DFT results

| formula | space group | system | measured | method | remark | valence band maximum below the vacuum level [eV] |
|---|---|---|---|---|---|---|
| zircon-type lutetium orthovanadate | I4_1/amd | (100) facet | - | r2SCAN+rVV10 | - | 7.69 |
| chalcopyrite zinc tin antimonide | - | (110) facet | - | r2SCAN | - | 4.70 |
| cubic Lu2Se4Zn | Fd-3m | (100) facet | - | r2SCAN | - | 5.69 |
| Mg2HgZn2Se5 | I-4m2 | (001) surface | - | r2SCAN+rVV10 | - | 6.15 |
| beta-germanium nitride | - | (11-20) facet | - | r2SCAN | - | 5.44 |
| BaHfN2 | P4/nmm | (001) surface | - | r2SCAN+rVV10 | - | 2.16 |
| orthorhombic nickel(II) arsenate | - | (131) facet | - | r2SCAN+U+rVV10 | - | 6.93 |
| orthorhombic GaNd3O6 | Cmc2_1 | (110) facet | - | r2SCAN | 4f levels left out | 5.15 |
| hexagonal BaN7Si4Y | P6_3mc | (11-20) facet | - | r2SCAN | - | 5.74 |
| orthorhombic Se4Sn2Zr | Pbam | (110) facet | - | r2SCAN+rVV10 | - | 4.78 |
| monoclinic Br2ClINb | C2/m | (001) facet | - | r2SCAN+rVV10 | - | 6.49 |
| monoclinic Cd2Te3Zn | Cc | (010) facet | - | r2SCAN+rVV10 | - | 5.50 |
| tetragonal AgInTe3Zn | I-42d | (110) facet | - | r2SCAN | - | 5.33 |
| tetragonal BaCu2S2 | I4_1/amd | (001) facet | - | r2SCAN | - | 4.16 |
| double perovskite Ca2O6ScTa | - | (10-1) facet | - | r2SCAN | - | 6.15 |
| trigonal Cs2Ga6Ge3Te14 | P-3m1 | (0001) facet | - | r2SCAN+rVV10 | - | 4.99 |
| orthorhombic AlCa2N4P | Pmmn | (001) facet | - | r2SCAN | - | 4.64 |
| tetragonal bismuth oxyselenide (Bi2O2Se) | I4/mmm | (101) facet | Bi2O2Se (I4/mmm): ionisation energy = 5.1 eV (n-type, valence band level) | r2SCAN | - | 4.67 |
| tetragonal ordered InSb0.5As0.5 | P-4m2 | (112) facet | - | r2SCAN | - | 4.86 |
| monoclinic AuFHgTe | P2_1/m | (101) facet | - | r2SCAN | - | 5.84 |
| monoclinic O6Pb2SbY | C2/c | (111) facet | - | r2SCAN | - | 5.58 |
| orthorhombic Dy2Se2Te | Immm | (011) facet | - | r2SCAN+rVV10 | 4f levels left out | 5.80 |
| KSiH3 | Pnma | (210) surface | - | r2SCAN+rVV10 | - | 4.33 |
| Cd4BeTe5 | I-4 | (210) surface | - | r2SCAN+rVV10 | - | 5.52 |